DFT results

PBEsol gives rutile-type TiO2 with 2 substitutional Al on the Ti sublattice and 1 vacancy on the O sublattice per 16-formula-unit cell (lowest arrangement found, (001) film at -2% biaxial strain, space group Cm, the ideal rutile cell's axes a ≤ b) (remark: the same calculation in r2SCAN+rVV10 missed its lab check; the rutile cell can't hold a distortion that may lower it; functionals disagree on whether it's polar; the cell is polar, so this may be a frozen ferroelectric's response; r2SCAN+rVV10 missed a lab check of how strain shifts anatase's soft mode; undoped rutile TiO2 comes out much too soft) a soft-mode frequency along the a axis of 81 cm^-1, a soft-mode frequency along the b axis of 81 cm^-1, a wavenumber of the soft transverse optical phonon polarised along c of 25 cm^-1, a fractional soft-mode contribution to ε_ion along a of 0.35, a ratio of the soft-mode dielectric strength to the ionic permittivity along b of 0.35 and a Δε_soft/ε_ion along c of 0.94.
r2SCAN+rVV10 predicts that a rutile TiO2 supercell (8 formula units) with 1 In substituting for Ti and 1 F for O (lowest arrangement found, stress-free, space group Cm, the ideal rutile cell's axes a ≤ b) (remark: this method missed its lab check; undoped rutile TiO2 comes out much too soft) has a soft-mode frequency along the a axis of 50 cm^-1, a soft-mode frequency along the b axis of 50 cm^-1, a wavenumber of the soft transverse optical phonon polarised along c of 203 cm^-1, a fractional soft-mode contribution to ε_ion along a of 0.37, a ratio of the soft-mode dielectric strength to the ionic permittivity along b of 0.37 and a Δε_soft/ε_ion along c of 0.18.
r2SCAN+rVV10 predicts that the perovskite modification of PbSnO3 (stress-free, space group R3c, pseudocubic axes a ≤ b ≤ c) (remark: this method missed its lab check; the cell is polar, so this may be a frozen ferroelectric's response) has a soft-mode frequency along the a axis of 55 cm^-1, a soft-mode frequency along the b axis of 55 cm^-1, a wavenumber of the soft transverse optical phonon polarised along c of 55 cm^-1, a fractional soft-mode contribution to ε_ion along a of 0.40, a ratio of the soft-mode dielectric strength to the ionic permittivity along b of 0.29 and a Δε_soft/ε_ion along c of 0.29.
LDA predicts that rs-MgO (16-f.u. supercell, 4 Mg replaced with Be) (one quasi-random cell, (001) film at -2% biaxial strain, space group P1, pseudocubic axes a ≤ b) (remark: the same calculation in r2SCAN+rVV10 missed its lab check; r2SCAN+rVV10 missed a lab check of how strain shifts anatase's soft mode) has a soft-mode frequency along the a axis of 402 cm^-1, a soft-mode frequency along the b axis of 169 cm^-1, a wavenumber of the soft transverse optical phonon polarised along c of 265 cm^-1, a fractional soft-mode contribution to ε_ion along a of 0.10, a ratio of the soft-mode dielectric strength to the ionic permittivity along b of 0.11 and a Δε_soft/ε_ion along c of 0.08.
PBEsol predicts that Ca-doped BaTiO3 perovskite (6 Ca replacing Ba per 8 f.u.) (one quasi-random cell, stress-free, space group P42mc, pseudocubic axes a ≤ b ≤ c) (remark: the same calculation in r2SCAN+rVV10 missed its lab check; the perovskite cell's tilts and polarity may come from its cation order; the cell is polar, so this may be a frozen ferroelectric's response) has a soft-mode frequency along the a axis of 74 cm^-1, a soft-mode frequency along the b axis of 74 cm^-1, a wavenumber of the soft transverse optical phonon polarised along c of 98 cm^-1, a fractional soft-mode contribution to ε_ion along a of 0.72, a ratio of the soft-mode dielectric strength to the ionic permittivity along b of 0.72 and a Δε_soft/ε_ion along c of 0.23.
LDA predicts that Hf-doped CaTiO3 perovskite (4 Hf replacing Ti per 8 f.u.) (one quasi-random cell, stress-free, space group P1, pseudocubic axes a ≤ b ≤ c) (remark: the same calculation in r2SCAN+rVV10 missed its lab check; the cell is polar, so this may be a frozen ferroelectric's response) has a soft-mode frequency along the a axis of 80 cm^-1, a soft-mode frequency along the b axis of 188 cm^-1, a wavenumber of the soft transverse optical phonon polarised along c of 132 cm^-1, a fractional soft-mode contribution to ε_ion along a of 0.11, a ratio of the soft-mode dielectric strength to the ionic permittivity along b of 0.12 and a Δε_soft/ε_ion along c of 0.07.
PBEsol gives anatase TiO2 with 3 Zr for Ti in 8 formula units (one quasi-random cell, stress-free, space group P2, the ideal anatase cell's axes a ≤ b) (remark: the same calculation in r2SCAN+rVV10 missed its lab check; the cell is polar, so this may be a frozen ferroelectric's response) a soft-mode frequency along the a axis of 38 cm^-1, a soft-mode frequency along the b axis of 38 cm^-1, a wavenumber of the soft transverse optical phonon polarised along c of 38 cm^-1, a fractional soft-mode contribution to ε_ion along a of 0.41, a ratio of the soft-mode dielectric strength to the ionic permittivity along b of 0.41 and a Δε_soft/ε_ion along c of 0.24.
PBEsol predicts that a rocksalt-structured SrO/BaO superlattice with (001) interfaces (2 and 1 cation planes in turn, stress-free, space group I4/mmm, pseudocubic axes a ≤ b) (remark: the same calculation in r2SCAN+rVV10 missed its lab check) has a soft-mode frequency along the a axis of 136 cm^-1, a soft-mode frequency along the b axis of 136 cm^-1, a wavenumber of the soft transverse optical phonon polarised along c of 87 cm^-1, a fractional soft-mode contribution to ε_ion along a of 0.85, a ratio of the soft-mode dielectric strength to the ionic permittivity along b of 0.85 and a Δε_soft/ε_ion along c of 0.93.
LDA gives the perovskite modification of CaTiO3 ((001) film at +1% biaxial strain, space group P21, pseudocubic axes a ≤ b) (remark: the same calculation in r2SCAN+rVV10 missed its lab check; functionals disagree on how polar it is; the cell is polar, so this may be a frozen ferroelectric's response; its symmetry isn't settled; r2SCAN+rVV10 missed a lab check of how strain shifts anatase's soft mode) a soft-mode frequency along the a axis of 33 cm^-1, a soft-mode frequency along the b axis of 6 cm^-1, a wavenumber of the soft transverse optical phonon polarised along c of 6 cm^-1, a fractional soft-mode contribution to ε_ion along a of 0.94, a ratio of the soft-mode dielectric strength to the ionic permittivity along b of 1 and a Δε_soft/ε_ion along c of 0.58.
LDA predicts that rutile TiO2 with 2 Al for Ti and 1 O vacancy in 16 formula units (lowest arrangement found, (101) film clamped to the lattice of RuO2, space group P1, the ideal rutile cell's axes) (remark: the same calculation in r2SCAN+rVV10 missed its lab check; the rutile cell can't hold a distortion that may lower it; for one orientation of the dopants; the cell is polar, so this may be a frozen ferroelectric's response; r2SCAN+rVV10 missed a lab check of how strain shifts anatase's soft mode; undoped rutile TiO2 comes out much too soft) has a soft-mode frequency along the a axis of 91 cm^-1, a soft-mode frequency along the b axis of 93 cm^-1, a wavenumber of the soft transverse optical phonon polarised along c of 67 cm^-1, a fractional soft-mode contribution to ε_ion along a of 0.25, a ratio of the soft-mode dielectric strength to the ionic permittivity along b of 0.16 and a Δε_soft/ε_ion along c of 0.51.
r2SCAN+rVV10 predicts that anatase (TiO2)_8 containing 1 substitutional Zr at Ti positions (stress-free, space group P-42m, the ideal anatase cell's axes a ≤ b) (remark: this method missed its lab check) has a soft-mode frequency along the a axis of 99 cm^-1, a soft-mode frequency along the b axis of 99 cm^-1, a wavenumber of the soft transverse optical phonon polarised along c of 306 cm^-1, a fractional soft-mode contribution to ε_ion along a of 0.32, a ratio of the soft-mode dielectric strength to the ionic permittivity along b of 0.32 and a Δε_soft/ε_ion along c of 0.44.
LDA gives Ruddlesden-Popper Sr3Ti2O7 with Ti-site Sn substitution (x = 2/2 per formula unit) (lowest arrangement found, stress-free, space group P21/m, the ideal Ruddlesden-Popper cell's axes a ≤ b) (remark: the same calculation in r2SCAN+rVV10 missed its lab check) a soft-mode frequency along the a axis of 117 cm^-1, a soft-mode frequency along the b axis of 117 cm^-1, a wavenumber of the soft transverse optical phonon polarised along c of 146 cm^-1, a fractional soft-mode contribution to ε_ion along a of 0.34, a ratio of the soft-mode dielectric strength to the ionic permittivity along b of 0.34 and a Δε_soft/ε_ion along c of 0.10.
PBEsol gives a TiO2/HfO2 superlattice (rutile phase, (001) stacking) (2 and 1 cation planes in turn, stress-free, space group P21/c, the ideal rutile cell's axes a ≤ b) (remark: the same calculation in r2SCAN+rVV10 missed its lab check; the rutile cell can't hold a distortion that may lower it; functionals give different space groups; undoped rutile TiO2 comes out much too soft) a soft-mode frequency along the a axis of 143 cm^-1, a soft-mode frequency along the b axis of 156 cm^-1, a wavenumber of the soft transverse optical phonon polarised along c of 173 cm^-1, a fractional soft-mode contribution to ε_ion along a of 0.75, a ratio of the soft-mode dielectric strength to the ionic permittivity along b of 0.70 and a Δε_soft/ε_ion along c of 0.62.
r2SCAN+rVV10 predicts that perovskite SrTiO3 with 1 La for Sr and 1 N for O in 8 formula units (lowest arrangement found, stress-free, space group P1, pseudocubic axes a ≤ b ≤ c) (remark: this method missed its lab check; functionals disagree on whether it's polar; the cell is polar, so this may be a frozen ferroelectric's response; omits the quantum motion that keeps real SrTiO3 non-polar) has a soft-mode frequency along the a axis of 52 cm^-1, a soft-mode frequency along the b axis of 84 cm^-1, a wavenumber of the soft transverse optical phonon polarised along c of 52 cm^-1, a fractional soft-mode contribution to ε_ion along a of 0.16, a ratio of the soft-mode dielectric strength to the ionic permittivity along b of 0.10 and a Δε_soft/ε_ion along c of 0.21.
r2SCAN+rVV10 gives rutile TiO2:Be (1 Be_Ti + 1 Be_i per 8 f.u.) (lowest arrangement found, stress-free, space group P1, the ideal rutile cell's axes a ≤ b) (remark: this method missed its lab check; the rutile cell is partly reconstructed; the cell is polar, so this may be a frozen ferroelectric's response; undoped rutile TiO2 comes out much too soft) a soft-mode frequency along the a axis of 45 cm^-1, a soft-mode frequency along the b axis of 45 cm^-1, a wavenumber of the soft transverse optical phonon polarised along c of 229 cm^-1, a fractional soft-mode contribution to ε_ion along a of 0.55, a ratio of the soft-mode dielectric strength to the ionic permittivity along b of 0.39 and a Δε_soft/ε_ion along c of 0.26.
LDA gives RP Sr2ZrO4 ((001) film at 0% biaxial strain, space group P42/ncm, the ideal Ruddlesden-Popper cell's axes a ≤ b) (remark: the same calculation in r2SCAN+rVV10 missed its lab check; r2SCAN+rVV10 missed a lab check of how strain shifts anatase's soft mode) a soft-mode frequency along the a axis of 142 cm^-1, a soft-mode frequency along the b axis of 142 cm^-1, a wavenumber of the soft transverse optical phonon polarised along c of 176 cm^-1, a fractional soft-mode contribution to ε_ion along a of 0.24, a ratio of the soft-mode dielectric strength to the ionic permittivity along b of 0.24 and a Δε_soft/ε_ion along c of 0.32.